Calculated properties

Q: What does optB86b-vdW give for β-SnSe?
A: The enthalpy of formation is -0.5 eV/atom.
Measurements on it find a formation enthalpy of -94.5 kJ/mol, or -0.49 eV/atom (β, 298 K).

Q: What does HSE give for MoRe3Al2B4 in Amm2?
A: The enthalpy of formation is -0.4 eV/atom.

Task: estimate the r²SCAN+rVV10 result for Li3NbO4 in Fmm2.
Answer: enthalpy of formation -2.6 eV/atom

Task: estimate the GGA-PBEsol result for CaLu2PbPo2 in P-3m1.
Answer: enthalpy of formation -0.9 eV/atom

Q: What does r²SCAN give for Al4Sb2O9 in Pbam?
A: The enthalpy of formation is -2.7 eV/atom.

Task: estimate the r²SCAN result for Na2CaSiO4 in I-4.
Answer: enthalpy of formation -2.7 eV/atom

Q: What does r²SCAN give for antifluorite K2Se in Fm-3m?
A: The enthalpy of formation is -1.3 eV/atom.
Experiment gives it a formation enthalpy of -372.6 kJ/mol.

Task: estimate the r²SCAN result for SnTaNF4 in P4.
Answer: enthalpy of formation -2.3 eV/atom

Task: estimate the r²SCAN result for CsCuH2 in C2/c.
Answer: enthalpy of formation -0.2 eV/atom

Task: estimate the r²SCAN+rVV10 result for Pb in Fm-3m.
Answer: enthalpy of formation 0.0 eV/atom

Q: What does r²SCAN give for YPTe in Pnma?
A: The enthalpy of formation is -1.3 eV/atom.

Q: What does r²SCAN give for BaCaSi2O6 in P4/mmm?
A: The enthalpy of formation is -2.9 eV/atom.

Q: What does r²SCAN give for Ca4Ga2As2S3 in P63/mmc?
A: The enthalpy of formation is -1.7 eV/atom.

Task: estimate the r²SCAN+rVV10 result for CsKTeS2 in Cmc21.
Answer: enthalpy of formation -1.0 eV/atom

Q: What does r²SCAN give for Na4Ba5W7O28 in P2?
A: The enthalpy of formation is -2.7 eV/atom.

Q: What does r²SCAN give for Hf2Ge2SbTe in P4mm?
A: The enthalpy of formation is -0.6 eV/atom.

Task: estimate the r²SCAN+rVV10 result for LiZr2Ni3Bi3 in Imm2.
Answer: enthalpy of formation -0.5 eV/atom

Q: What does r²SCAN give for Hf2S3 in C2/m?
A: The enthalpy of formation is -1.8 eV/atom.

Q: What does r²SCAN give for Zr3Ir in I-42m?
A: The enthalpy of formation is -0.6 eV/atom.

Task: estimate the r²SCAN result for Mg9Se8I2 in P-3m1.
Answer: enthalpy of formation -1.4 eV/atom

Task: estimate the r²SCAN+rVV10 result for Hf2Ti2Cu in I4/mmm.
Answer: enthalpy of formation 0.0 eV/atom

Task: estimate the r²SCAN result for TbTa4C5 in R-3m.
Answer: enthalpy of formation -0.7 eV/atom

Task: estimate the r²SCAN+rVV10 result for CsK4Bi2 in R-3m.
Answer: enthalpy of formation -0.5 eV/atom

Task: estimate the r²SCAN+rVV10 result for KNbO2F2 in P21/m.
Answer: enthalpy of formation -3.1 eV/atom

Q: What does r²SCAN give for Na2NbSbO6 in P21/c?
A: The enthalpy of formation is -2.3 eV/atom.

Q: What does r²SCAN+D4 give for Li2ZnO2 in P42/nmc?
A: The enthalpy of formation is -1.8 eV/atom.

Task: estimate the r²SCAN+rVV10 result for ThHSe in P4/nmm.
Answer: enthalpy of formation -1.3 eV/atom

Q: What does r²SCAN+D4 give for Ti2O3(C2O4) in C2/m?
A: The enthalpy of formation is -2.2 eV/atom.

Q: What does r²SCAN give for ThRuSi3 in I4mm?
A: The enthalpy of formation is -0.8 eV/atom.

Task: estimate the r²SCAN result for Ga2S3 in Cm.
Answer: enthalpy of formation -0.8 eV/atom
Experiment gives Ga2S3 (Cc) a formation enthalpy of -516.3 kJ/mol (298 K).

Task: estimate the r²SCAN+rVV10 result for Rb2HgCl4 in P4/mmm.
Answer: enthalpy of formation -1.6 eV/atom

Q: What does r²SCAN+rVV10 give for CuHgSCl in Pmma?
A: The enthalpy of formation is -0.5 eV/atom.